α-cristobalite SiO2(101) with 4.9 single silanols per nm², band of the Si-O stretch of OH bonded to Si (mixed with the motion of the slab's own bonds; bend of OH bonded to Si; the higher in wavenumber of 2 such; 6 modes per cell) at the reacting site before the step O-MoOCl3* + NH3 → O-MoOCl2(NH2)* + HCl (earlier: MoOCl4 binds at O-H and loses Cl as HCl), 1.6 nm² cell
functional: rev-vdW-DF2
remark: not checked against measurements
I_IR per cell (E ⊥ surface): 590 km/mol